DFT results

compound & space group & case & functional & result \\
\hline
La2Ga3 & Cmcm & - & GGA-PBEsol & E$_f$ -0.67 eV/atom \\
cadmium-doped GaSe with a dopant concentration of 10^17.4 cm⁻³, grown at 900 °C with anion share 0.9 and a hydrogen partial pressure of 10^−2.5 bar & - & - & r2SCAN & log10 p (cm^-3) 17.03; log10 of the compensating charge density in e/cm³ 14.34; supersaturation (μ − μ$_{sat}$) -0.263 eV \\
CuZrSiP & P4/nmm & - & r²SCAN & E$_f$ -0.79 eV/atom \\
CaRh2Si2 & I4/mmm & - & r2SCAN+rVV10 & cell volume per atom 16.5 Å³ per atom \\
Si: silicon with 1 In and 2 Si added, in charge state +2, structure 366eca & - & - & r²SCAN & E$_{rel}$ (start = 0) -1.40 eV \\
BN: monolayer hexagonal BN with 3 C added and 1 N removed, structure ec8055 & - & - & PBEsol & E$_{rel}$ (start = 0) -0.48 eV \\
Rh$_2$CdS$_4$ & Fd-3m & interstitial hydrogen atom & the study of a defect (r2SCAN+rVV10, against HSE06's band edges) & mid-gap defect formation energy in the most favourable chemical-potential limit 1.67 eV \\
Ba2TeCl2 & P-3m1 & - & HSE & calculated band gap 3.73 eV \\